La18Ir3CoNi2 in P-1, at 6 GPa
functional: SOGGA
calculated E_gap: 0.00 eV

Pb3ZrTi2O9 in P4/mmm
functional: HSE06
calculated E_gap: 2.76 eV

In4AlP3As2 in I-4m2
functional: AM05
calculated E_gap: 0.63 eV

La3LuCo4Sn2 in Amm2, at 4.5 GPa
functional: r²SCAN
remark: doubtful: it relaxed to a cell whose proportions differ from the given one's by over 8%
calculated E_gap: 0.00 eV

LaAlS3 in R-3c, -1.5% uniaxial strain along [1-100]
functional: HSE06
remark: doubtful: the cells may differ in a second way, such as a distortion that only some of them made, so their differences needn't come from the stated change
calculated E_gap: 2.18 eV

LaAgIn4Ga2 in P4/mmm
functional: r²SCAN
calculated E_gap: 0.00 eV

CaMg in Pm-3m
functional: HSE12s+SOC
calculated E_gap: 0.00 eV

CdPb4Se5 in I4/mmm
functional: HSE06
calculated E_gap: 0.83 eV